Calculated properties

We ran PBEsol on B2 ScAl (-2.4% equibiaxial strain in (001)) and found that its average volume per atom is 18.5 Å3/atom.
When SnSi5C6 (C2, #5) (under 15 GPa) is calculated with PET-OMat-S (machine-learned potential), the average volume per atom is 10.6 Å3/atom.